Computed values

tetragonal ordered W₁.₅Mo₁.₅Ni in P4mm, no. 99, +4.5% shear deformation between [001] and [110]
functional: HSE12+SOC
calculated band gap: 0.00 eV

Ga4SiC4 in P63mc
functional: HSE06
calculated band gap: 1.69 eV

orthorhombic lutetium nickelate in Pnma, no. 62, +4.5% shear deformation between [010] and [100]
functional: HSE06
calculated band gap: 0.00 eV

CH7N7O4 in Pc, +1.5% biaxial strain in the (001) plane, other dimensions held
functional: LDA
calculated band gap: 2.42 eV

Sn4CdSe2Te3 in R3m
functional: M06-HF
calculated band gap: 4.30 eV

hexagonal chromium dinitride in P-6m2, no. 187
functional: HSE06
calculated band gap: 0.57 eV

orthorhombic GeSnC in Imma, no. 74
functional: HSE06
calculated band gap: 0.00 eV

rhombohedral SnHfFeLiO₆ in R3, no. 146, at the lattice parameters of LiFeHfTiO₆
functional: TASK
calculated band gap: 2.37 eV